DFT results

HSE06 run on V_O–2H complex near the Si4O5N2/Si(001) interface, 4.7 angstroms inside the Si4O5N2 (amorphous) from interface 1 (remark: one site in one model; one charge is only metastable; the passivant doesn't stay bonded at the defect; the defect moves or rebonds away from this site; its rebonding leaves an atom further out short of a bond; its depth differs with its charge; this method missed its lab check) finished: energy of the +4/0 charge transition level above the valence-band maximum of silicon = -1.25 eV
r2SCAN run on O_i near the interfaces of the HfO2/SiO2/Si(110) stack, 1.1 Å into the amorphous HfO2 from interface 3, the second interface of SiO2 with HfO2, bonded to 3 Hf + 1 O at charge 0, bonded to 2 Hf at charge -2 (remark: one site in one model; one charge is only metastable; its depth differs with its charge; the same calculation in HSE06 missed its lab check) finished: energy of the 0/-2 charge transition level above the valence-band maximum of silicon = -0.92 eV, energy of the -1/-2 charge transition level above the valence-band maximum of silicon = -0.89 eV
r2SCAN run on silicon vacancy close to the Si(001)/HfO2 interface, 0.3 Å into the Si from interface 2, the lower (001) face of Si against HfO2, at a site bonded to 2 O + 2 Si (remark: one site in one model; one charge is only metastable; the defect moves or rebonds away from this site; includes a wider rearrangement of the stack; the same calculation in HSE06 missed its lab check) finished: energy of the +2/+1 charge transition level above the valence-band maximum of silicon = 0.93 eV, energy of the +1/0 charge transition level above the valence-band maximum of silicon = -1.12 eV
r2SCAN run on H interstitial near SiO2/Si(001) with 1.5% biaxial compression, 1.4 Å inside a-SiO2 from interface 1, coordinated by 1 Si (q = +1) or 1 O (q = -1) (remark: one site in one model; one charge is only metastable; its rebonding leaves an atom further out short of a bond; the H stays a proton, with its electrons on the stack's own atoms; the same calculation in HSE06 missed its lab check) finished: energy of the +1/0 charge transition level above the valence-band maximum of silicon = 1.24 eV, energy of the +1/-1 charge transition level above the valence-band maximum of silicon = 1.04 eV, energy of the 0/-1 charge transition level above the valence-band maximum of silicon = 0.84 eV
TASK run on near-interface V_O in a ZrO2/SiO2/Si(001) heterostructure, a-ZrO2 region, 0.1 Å from interface 3 (second interface of SiO2 with ZrO2), 1-fold Si, 2-fold Zr coordinated (remark: one site in one model; a lower structure may be missing; the same calculation in HSE06 missed its lab check) finished: energy of the +2/0 charge transition level above the valence-band maximum of silicon = 0.08 eV
TASK run on near-interface V_O in a Hf0.5Zr0.5O2/SiO2/Si(001) heterostructure, Si(001)/a-SiO2, lower interface (#4), 2.2 Å into the SiO2, bonded to 2 Si (remark: one site in one model; one charge is only metastable; the same calculation in HSE06 missed its lab check) finished: energy of the +1/0 charge transition level above the valence-band maximum of silicon = -0.68 eV
r2SCAN run on silicon vacancy close to the Si(001)/Si3N4 interface, d = 3.8 Å into Si from interface 1, 4 bonded Si neighbours (remark: one site in one model; one charge is only metastable; the defect moves or rebonds away from this site; includes a wider rearrangement of the stack; the carrier is trapped on other atoms nearby; not converged with the cell's size; the same calculation in HSE06 missed its lab check) finished: energy of the +2/0 charge transition level above the valence-band maximum of silicon = -0.05 eV, energy of the +1/0 charge transition level above the valence-band maximum of silicon = -0.07 eV
HSE06 run on interstitial O near the Si2N2O/Si(001) interface, 0.6 Å into Si, measured from interface 2, 2 Si bonds (q = 0), 2 Si bonds (q = -2) (remark: one site in one model; one charge is only metastable; its rebonding leaves an atom further out short of a bond; the defect moves or rebonds away from this site; this method missed its lab check) finished: energy of the 0/-2 charge transition level above the valence-band maximum of silicon = 2.02 eV, E_CBM(Si) − ε(0/-2) = -0.89 eV, trap energy E_T − E_V for the 0/-2 transition, with respect to the a-Si2N2O valence band = 3.73 eV, separation between the amorphous Si2N2O conduction-band edge and the 0/-2 trap level, E_C − E_t = 1.27 eV, energy of the -1/-2 charge transition level above the valence-band maximum of silicon = -0.14 eV, E_CBM(Si) − ε(-1/-2) = 1.27 eV